When a 2D sheet of lead monoxide is calculated with LDA, the valence band maximum below the vacuum level is 5.02 eV.
We ran PBE on a 2D sheet of ordered W0.5Mo0.5S2 (both in-plane lattice constants changed by -1%) and found that its valence band maximum below the vacuum level is 5.80 eV.
When a 2D sheet of PbTiCl3I3 is calculated with r²SCAN+rVV10, the valence band maximum below the vacuum level is 6.65 eV.
We ran PBE on a 2D sheet of molybdenum(IV) sulfide and found that its valence band maximum below the vacuum level is 5.95 eV.
We ran WC on a 2D sheet of molybdic oxide (both in-plane lattice constants changed by +1%) and found that its valence band maximum below the vacuum level is 8.24 eV.
When a 2D sheet of HfSnS2Se2 (uniaxial strain εxx = +0.5%, x ∥ shortest lattice vector) is calculated with HSEsol (remark: doubtful), the valence band maximum below the vacuum level is 6.41 eV.
When a 2D sheet of BiSb5Te9 (uniaxial strain εxx = +1%, x ∥ shortest lattice vector) is calculated with HSE06@PBE, the valence band maximum below the vacuum level is 5.28 eV.
We ran r2SCAN on a sheet of HfTiS6 (-2% biaxial strain in its plane) (remark: doubtful) and found that its valence band maximum below the vacuum level is 5.81 eV.
We ran r2SCAN on a 2D sheet of B2PN (both in-plane lattice constants changed by +3%) and found that its valence band maximum below the vacuum level is 5.41 eV.
When a 2D sheet of tin(IV) selenide (uniaxially strained in-plane by -1.2%, normal to a shortest lattice vector) is calculated with r2SCAN, the valence band maximum below the vacuum level is 6.32 eV.
When a 2D sheet of SnSSe is calculated with r2SCAN, the valence band maximum below the vacuum level is 6.50 eV.
We ran PBE on a 2D sheet of PbGeO2 and found that its valence band maximum below the vacuum level is 4.60 eV.
When a sheet of Sn2SSe3 is calculated with PBEsol (remark: doubtful), the valence band maximum below the vacuum level is 6.11 eV.
When a 2D sheet of Sb2SeTe2 (both in-plane lattice constants changed by +3%) is calculated with PBE+D3(BJ) (remark: doubtful), the valence band maximum below the vacuum level is 5.08 eV.
When a sheet of SnO is calculated with RPBE, the valence band maximum below the vacuum level is 5.19 eV.
We ran HSE06 on a sheet of In2TeSe (-1% biaxial strain in its plane) and found that its valence band maximum below the vacuum level is 5.60 eV.